Simulation summary

Calculations on Sn3HgPb2Se6 [C2/m] (uniaxially strained by -3% along [010]) with GGA-PBEsol yield a V/N of 26.2 Å³/atom. Calculations on HfZr3Nb2N6 [P-6m2] with SCAN+rVV10 yield a D(E) averaged from about 0.4 eV below to about 0.4 eV above E_F of 0.334 states/eV per atom.